Simulation summary

We ran transition-state theory on r²SCAN+rVV10 on the reaction O-H* + RuCp2 → O-Ru(C5H5)* + CpH (RuCp2 = bis(cyclopentadienyl)ruthenium) at a full inhibitor layer of trimethoxy(propyl)silane (bound by Si(nPr)(OMe)3 + H* → SiC5H13O2* + CH4O; 2.8 per nm²), less one molecule per cell, on amorphous SiO<sub>2</sub> surface with an OH density of 4.1 nm⁻² (supercell area 1.45 nm², p<sub>gas</sub> = 10 Pa) (remark: not checked against measurements; one patch of a glass that a learned potential made; the slab has a lower form; with estimated vibrations) and found that its lg(r<sub>net</sub> / s⁻¹) per site, competing pathways excluded, T = 150 °C is -22.0, its lg(r<sub>net</sub> / s⁻¹) per site, competing pathways excluded, T = 250 °C is -18.0 and its lg(r<sub>net</sub> / s⁻¹) per site, competing pathways excluded, T = 350 °C is -15.2.